According to r2SCAN, Y5Cu2Sn (I4/mcm) has a Cu-site V_zz of -2.74 ×10²¹ V/m², a Cu-site field-gradient asymmetry parameter of 0.70, a magnitude of C_Q(Cu) of 14.6 MHz, a highest nuclear quadrupole resonance frequency of copper of 7.86 MHz and a Sn-site V_zz of -3.78 ×10²¹ V/m².

According to r2SCAN+rVV10, YbPd(111) [Pm-3m]/SrMg2Sb2(0001) [P-3m1] has an interface dipole of -0.92 eV.

At the r2SCAN with HSE06 band edges level, a niobium self-interstitial in monoclinic AlNbO4 shows a no-phonon line energy for electron trapping by the defect in charge state +4 of 2.48 eV.

At the r2SCAN level, orthorhombic BeSeO3·H2O (P212121) (at a temperature of 300 K) shows a b-axis lattice thermal conductivity of a single 100 nm grain of 2.5 W/(m K) and a κ_L ∥ c (within one 100 nm grain) of 2.3 W/(m K).

At the r2SCAN level, TiIrPtGa (I-4m2) shows an Ir-site V_zz of -4.30 ×10²¹ V/m² and an Ir-site field-gradient asymmetry parameter of 0.00.

According to HSE06 + spin-orbit coupling, tetragonal La3N5Se2Ta2 (I4/mmm) has an intrinsic Seebeck coefficient at room temperature of -471 uV/K.

At the r2SCAN level, orthorhombic InIrPdZn (Pmmm) shows an Ir-site V_zz of 11.5 ×10²¹ V/m², an Ir-site field-gradient asymmetry parameter of 0.18, a magnitude of C_Q(Ir) of 226 MHz and a highest nuclear quadrupole resonance frequency of iridium of 114 MHz.

At the r2SCAN+rVV10 shifted to the HSE06 gap level, triclinic C16H21ClNRu (P-1) shows a direct absorption coefficient at 589 nm of 4.2 per μm.